Calculated properties

compound; symmetry; case; functional; remark; Al–O nearest-neighbour bond length for charge +1 [Å]; Al displacement from the ideal lattice site, charge state +1 [Å]; Al–O nearest-neighbour bond length for charge 0 [Å]; Al displacement from the ideal lattice site, charge state 0 [Å]
tetragonal BaTiO3; P4mm; Al on Ba's site; DD-RSH-CAM; the perfect host is probably unstable at 0 K; 1.80; 1.45; 1.79; 1.44